DFT results

1. ZnGe2F6 (space group C2/c, monoclinic), conduction-band electrons: r2SCAN+SOC Seebeck coefficient at 300 K and a carrier concentration of 1e+18 cm⁻³ -717 uV/K, Seebeck coefficient at 300 K and a carrier concentration of 1e+19 cm⁻³ -519 uV/K, Seebeck coefficient at 300 K and a carrier concentration of 1e+20 cm⁻³ -326 uV/K, Seebeck coefficient at 300 K and a carrier concentration of 1e+21 cm⁻³ -148 uV/K
2. PtGeSeS2 (space group C2/m, monoclinic), conduction-band electrons: r2SCAN+SOC Seebeck coefficient at 300 K and a carrier concentration of 1e+18 cm⁻³ -382 uV/K, Seebeck coefficient at 300 K and a carrier concentration of 1e+19 cm⁻³ -194 uV/K, Seebeck coefficient at 300 K and a carrier concentration of 1e+20 cm⁻³ -62 uV/K, Seebeck coefficient at 300 K and a carrier concentration of 1e+21 cm⁻³ -47 uV/K
3. HoRh3C (space group Pm-3m, cubic), conduction-band electrons: r2SCAN+SOC (remark: The undoped crystal's own electrons and holes change the coefficient by 10 μV/K or more up to 10²¹ per cm³ at 300 K, up to 10²¹ at 600 K and up to 10²¹ at 900 K, and the second set's often at heavier doping and lower temperature too. Those values hang on the overlap, and on giving electrons and holes the same relaxation time. r2SCAN can close a real gap. In the DFT code and without spin-orbit coupling, HSE06 gives these bands no gap) Seebeck coefficient at 300 K and a carrier concentration of 1e+18 cm⁻³ -10 uV/K, Seebeck coefficient at 300 K and a carrier concentration of 1e+19 cm⁻³ -10 uV/K, Seebeck coefficient at 300 K and a carrier concentration of 1e+20 cm⁻³ -11 uV/K, Seebeck coefficient at 300 K and a carrier concentration of 1e+21 cm⁻³ -12 uV/K
4. β-PrZnPO (space group R-3m, rhombohedral), conduction-band electrons: r2SCAN+SOC Seebeck coefficient at 300 K and a carrier concentration of 1e+18 cm⁻³ -614 uV/K, Seebeck coefficient at 300 K and a carrier concentration of 1e+19 cm⁻³ -416 uV/K, Seebeck coefficient at 300 K and a carrier concentration of 1e+20 cm⁻³ -223 uV/K, Seebeck coefficient at 300 K and a carrier concentration of 1e+21 cm⁻³ -63 uV/K
5. Mg(AsF6)2 (space group P-1), holes: HSE06+SOC (remark: The holes are so heavy that they may hop rather than move in bands, which the calculation assumes) Seebeck coefficient at 300 K and a carrier concentration of 1e+18 cm⁻³ 849 uV/K, Seebeck coefficient at 300 K and a carrier concentration of 1e+19 cm⁻³ 651 uV/K, Seebeck coefficient at 300 K and a carrier concentration of 1e+20 cm⁻³ 453 uV/K, Seebeck coefficient at 300 K and a carrier concentration of 1e+21 cm⁻³ 259 uV/K
6. NaMgH3 (space group Pnma), holes: r2SCAN+SOC Seebeck coefficient at 300 K and a carrier concentration of 1e+18 cm⁻³ 535 uV/K, Seebeck coefficient at 300 K and a carrier concentration of 1e+19 cm⁻³ 338 uV/K, Seebeck coefficient at 300 K and a carrier concentration of 1e+20 cm⁻³ 157 uV/K, Seebeck coefficient at 300 K and a carrier concentration of 1e+21 cm⁻³ 83 uV/K
7. stannum indium sulfide (space group R3m, rhombohedral), conduction-band electrons: HSE06+SOC Seebeck coefficient at 300 K and a carrier concentration of 1e+18 cm⁻³ -259 uV/K, Seebeck coefficient at 300 K and a carrier concentration of 1e+19 cm⁻³ -98 uV/K, Seebeck coefficient at 300 K and a carrier concentration of 1e+20 cm⁻³ -27 uV/K
8. Ba3SrN2F2 (space group Cm, monoclinic), conduction-band electrons: HSE06+SOC Seebeck coefficient at 300 K and a carrier concentration of 1e+18 cm⁻³ -523 uV/K, Seebeck coefficient at 300 K and a carrier concentration of 1e+19 cm⁻³ -328 uV/K, Seebeck coefficient at 300 K and a carrier concentration of 1e+20 cm⁻³ -153 uV/K, Seebeck coefficient at 300 K and a carrier concentration of 1e+21 cm⁻³ -38 uV/K
9. bismuth orthosilicate (space group I-43d, cubic), conduction-band electrons: HSE06+SOC Seebeck coefficient at 300 K and a carrier concentration of 1e+18 cm⁻³ -706 uV/K, Seebeck coefficient at 300 K and a carrier concentration of 1e+19 cm⁻³ -507 uV/K, Seebeck coefficient at 300 K and a carrier concentration of 1e+20 cm⁻³ -308 uV/K, Seebeck coefficient at 300 K and a carrier concentration of 1e+21 cm⁻³ -110 uV/K
10. YHSe (space group P-6m2, hexagonal), conduction-band electrons: HSE06+SOC Seebeck coefficient at 300 K and a carrier concentration of 1e+18 cm⁻³ -332 uV/K, Seebeck coefficient at 300 K and a carrier concentration of 1e+19 cm⁻³ -150 uV/K, Seebeck coefficient at 300 K and a carrier concentration of 1e+20 cm⁻³ -39 uV/K
11. magnesium sulfide (space group R3m, rhombohedral), conduction-band electrons: r2SCAN+SOC Seebeck coefficient at 300 K and a carrier concentration of 1e+18 cm⁻³ -330 uV/K, Seebeck coefficient at 300 K and a carrier concentration of 1e+19 cm⁻³ -146 uV/K, Seebeck coefficient at 300 K and a carrier concentration of 1e+20 cm⁻³ -39 uV/K
12. Zn3GeF8 (space group Cm, monoclinic), holes: HSE06+SOC Seebeck coefficient at 300 K and a carrier concentration of 1e+18 cm⁻³ 693 uV/K, Seebeck coefficient at 300 K and a carrier concentration of 1e+19 cm⁻³ 495 uV/K, Seebeck coefficient at 300 K and a carrier concentration of 1e+20 cm⁻³ 297 uV/K, Seebeck coefficient at 300 K and a carrier concentration of 1e+21 cm⁻³ 105 uV/K